DFT results

F4H3NO (space group R3m) by the Bethe-Salpeter equation for an X-ray absorption spectrum (on r2SCAN's bands) => Bethe–Salpeter O 1s photoabsorption cross section at the lowest-energy peak 9.468 Mb